compound & space group & functional & volume [Å³/atom] \\
\hline
GeSi3 & P2/m & r²SCAN & 20.7 \\